Computed values

| formula | space group | system | method | remark | E_surf [J/m2] |
|---|---|---|---|---|---|
| Mg3CdZn12Te16 | I-4m2 | (001) surface | r2SCAN | - | 0.41 |
| LaY2Ga4 | Immm | (001) surface | r2SCAN | - | 0.87 |
| Mg4FeO5 | No. 12 | (113) slab | r2SCAN+U+rVV10 | - | 1.18 |
| Nb3AlC2 | No. 194 | (0001) slab | r2SCAN | - | 2.45 |
| ScTi4N5 | No. 12 | (101) slab | r2SCAN | - | 1.50 |
| Lu2CdS4 | No. 227 | (111) slab | r2SCAN | - | 0.84 |
| RbNbO3 | P-1 | (01-1) surface | r2SCAN | - | 0.32 |
| ZrFeCo | Imma | (010) surface | r2SCAN | - | 2.52 |
| YMg8Cu4 | No. 139 | (321) slab | r2SCAN | - | 1.01 |
| FeSi-type ReSi | - | (110) slab | r2SCAN | - | 2.46 |
| ZnBeTe2 | I-42d | (110) surface | r2SCAN | - | 0.37 |
| Fe7PdSe16 | No. 148 | (12-32) slab | r2SCAN | - | 0.57 |
| Lu2MgNi9 | R3m | (11-26) surface | r2SCAN | - | 2.04 |
| chalcopyrite CdSiAs2 | - | (103) slab | r2SCAN+rVV10 | - | 0.89 |
| Mn3Fe2 | No. 166 | (01-18) slab | r2SCAN | - | 1.86 |
| Sc3TlN | Pm-3m | (310) surface | r2SCAN | - | 1.74 |
| Hf2ZrSi2 | No. 127 | (221) slab | r2SCAN | - | 2.16 |
| ZrWSi | No. 62 | (101) slab | r2SCAN | - | 2.41 |
| hcp Sc | No. 194 | (20-21) slab | r2SCAN | - | 1.31 |
| Bi4GeTe7 | No. 164 | (10-13) slab | r2SCAN+rVV10 | - | 0.44 |
| BaCdGeTe4 | Ama2 | (320) surface | r2SCAN | may be polar | 0.35 |
| CaSc2Se4 | No. 10 | (111) slab | r2SCAN | - | 0.41 |
| C14 Laves phase BaMg2 | - | (0001) slab | r2SCAN+rVV10 | - | 0.66 |
| Pb5Bi3 | Amm2 | (011) surface | r2SCAN+rVV10 | - | 0.37 |
| ZrOsGe | No. 189 | (10-11) slab | r2SCAN | - | 2.18 |
| Mg12HgZn23O36 | No. 8 | (010) slab | r2SCAN | - | 1.21 |
| MgHgZn2Se4 | No. 121 | (001) slab | r2SCAN | - | 0.51 |
| MgZr8 | No. 63 | (010) slab | r2SCAN | - | 1.64 |
| Sc6Se2S3 | No. 12 | (10-1) slab | r2SCAN | - | 0.62 |
| rock-salt InSe | Fm-3m | (221) surface | RPBE | - | 0.02 |
| AgZnInSe3 | No. 20 | (110) slab | r2SCAN+rVV10 | - | 0.53 |
| Cu2Al2TeSe3 | No. 5 | (11-1) slab | r2SCAN+rVV10 | - | 0.56 |